{"compound": "aqueous cleavage of the Ga-O bond of Ga(OH)2(H2O)-OZn(OH)(H2O)2 (a cluster model of an oxide of In, Ga, Zn or Sn, such as IGZO or ITO) by HF2⁻", "system": "pathway with the entering group first bound to the metal, at 1 M etchant with 3 more explicit waters", "method": "LC-ωPBE-D3(BJ)/SMD//B3LYP-D4", "remark": "this method missed its lab check; includes the metal's uptake of water; the metal may hold too few waters; forms with a further bridge, which can be much lower, were left out", "G(product complex) − G(separated reactants) at 25 °C [kJ mol⁻¹]": -3.7}
{"compound": "scission of the Si-N bond of Si(OH)F₂-NHSiH₃ (a Si3N4 model cluster) by H₂PO₄⁻ in aqueous solution", "system": "plus 3 explicit H2O, etchant conc. 1 M, proceeding associatively", "method": "ωB97M-V/SMD//B3LYP-D4", "remark": "this method missed its lab check", "G(product complex) − G(separated reactants) at 25 °C [kJ mol⁻¹]": -25.2}
{"compound": "wet-etch step in which aqueous F⁻ together with NH₄⁺ breaks the Si-Ge bond of SiH₂(GeH₃)-GeH₃ (cluster model for SiGe)", "system": "associative mechanism, 3 additional explicit waters, preformed etchant complex at 1 mol/L", "method": "PBE0-D3(BJ)/SMD//B3LYP-D4", "remark": "this method missed its lab check", "G(product complex) − G(separated reactants) at 25 °C [kJ mol⁻¹]": 6.4}
{"compound": "rupture of the Si-N bond of Si(OH)F₂-NHSiH₃ (cluster model of silicon nitride) in aqueous solution by the anion HO₂⁻ with its O-O bond kept", "system": "plus 3 explicit H2O, etchant conc. 1 M, proceeding associatively", "method": "ωB97M-V/SMD//B3LYP-D4", "remark": "this method missed its lab check", "G(product complex) − G(separated reactants) at 25 °C [kJ mol⁻¹]": -59.7}